DFT results

Q: What does DD-r2SCANH with spin-orbit coupling give for trigonal BaMg2Br6 (P-31m)?
A: The theoretical energy gap is 7.1 eV.